Simulation summary

| Crystal | Symmetry | System | Method | Remark | Result |
|---|---|---|---|---|---|
| Ag1 Ba2 Pd3 Sb4 | P-4m2 | neutral Ag self-interstitial (Ag_i), 30 atoms per supercell, pure elements as reference | OFR2 | doubtful: it includes the strain energy of another functional's geometry | defect formation energy 1.17 eV |
| Ir2 Sc1 Ti1 V1 | I-4m2 | - | PBEsol | doubtful: it relaxed to a cell whose proportions differ from the given one's by over 8% | density of states within about 0.4 eV of the Fermi energy 0.814 states/eV per atom; VRH shear modulus G 42.24 GPa; VRH-averaged elastic modulus E 117.4 GPa; VRH Poisson's ratio 0.390; aggregate compressional wave velocity VP 4.824 km s⁻¹; transverse acoustic velocity vT in polycrystalline form 2.049 km s⁻¹ |
| Co2 Hf1 Ir2 Sc2 Zr1 | P-4m2 | - | PBEsol | - | average volume per atom 15.9 Å^3/atom |
| MgZnGa2Al2O8 | Imm2 | neutral H interstitial, 28-atom cell | r2SCAN | - | net spin magnetic moment per cell 1 μ_B; largest local magnetic moment (spin contribution) 0.327 μ_B |
| Cu4 Ni2 Sc1 | I4/mmm | - | PBEsol | - | density of states within about 0.2 eV of the Fermi energy 0.566 states/eV per atom; VRH shear modulus G 54.77 GPa; VRH-averaged elastic modulus E 147.4 GPa; elastic stiffness c11 213.5 GPa; elastic stiffness c12 160.6 GPa; elastic stiffness c13 99.27 GPa |
| C3 In2 N3 Zr8 | P-3m1 | neutral Zr vacancy (V_Zr) (next to 6 N), 48-atom host supercell | r2SCAN | - | density of states within about 0.4 eV of the Fermi energy 0.298 states/eV per atom |
| Cd1 Mg2 Te3 (010) surface | Cc | film 6.8 angstroms in thickness | HSE06 | - | specific surface energy 0.32 J/m^2 |
| As3 Bi2 Ga12 In6 Sb13 | Cm | dopants close together | r2SCAN | - | minimum distance between the two bismuth atoms 4.396 Å |